{"formula": "atomic O adsorbed on Al/Rh-terminated RhAl(110) precovered with 8.9 O per nm²", "case": "1.01 nm² cell", "xc": "rev-vdW-DF2", "remark": "the surface itself rearranges; the layer rearranges into a higher form than its reference, and a lower one may exist; may include a further rebuilding of the surface", "nearest surface Al distance from adsorbate O [Å]": 1.75, "nearest surface Rh distance from adsorbate O [Å]": 2.26}